crystal & space group & theory & remark & result \\
\hline
tetragonal V$_2$Ba$_2$O$_5$ & P4/mmm, #123 & hybrid DFT (HSE06) & - & computed E$_g$ (direct) 0.23 eV \\
rhombohedral AcKO$_2$ & R$\bar{3}$m, #166 & DFT (r2SCAN) & - & computed E$_g$ (direct) 4.10 eV; computed E$_{gap}$ with SO coupling 3.50 eV \\
hexagonal SrNaAs & P$\bar{6}$2m, #189 & hybrid DFT (HSE06) & - & computed E$_g$ (direct) 1.61 eV; computed E$_{gap}$ with SO coupling 1.57 eV \\
monoclinic Al$_2$InP$_3$ & Cc, #9 & hybrid DFT (HSE06) & - & computed E$_g$ (direct) 2.51 eV; computed E$_{gap}$ with SO coupling 2.30 eV \\
RbYbSb & P4/nmm & hybrid DFT (HSE06) & - & computed E$_g$ (direct) 1.91 eV; computed E$_{gap}$ with SO coupling 1.35 eV; computed E$_g$^dir (with SOC) 1.37 eV \\
Cs3Sm2BiTe6 & C2/m & hybrid DFT (HSE06) & 4f levels left out & computed E$_g$ (direct) 2.79 eV \\
monoclinic CeTe$_2$O$_6$ & P2$_1$/c, #14 & hybrid DFT (HSE06) & - & computed E$_g$ (direct) 2.74 eV; computed E$_{gap}$ with SO coupling 2.61 eV; computed E$_g$^dir (with SOC) 2.61 eV \\
C6H7Cl2N & P-1 & hybrid DFT (HSE06) & - & computed E$_g$ (direct) 3.78 eV; computed E$_{gap}$ with SO coupling 3.76 eV \\
cubic UNaCs$_2$Br$_6$ & Fm$\bar{3}$m, #225 & hybrid DFT (HSE06) & - & computed E$_g$ (direct) 2.98 eV \\
C4H2N3S2 & P-1 & r2SCAN+rVV10 & - & computed E$_g$ (direct) 0.68 eV \\
rhombohedral TlHIBr & R3m, #160 & hybrid DFT (HSE06) & - & computed E$_g$ (direct) 4.13 eV; computed E$_{gap}$ with SO coupling 3.49 eV; computed E$_g$^dir (with SOC) 3.73 eV \\
RbCuAuBr6 & P1 & hybrid DFT (HSE06) & - & computed E$_g$ (direct) 2.04 eV; computed E$_{gap}$ with SO coupling 1.85 eV \\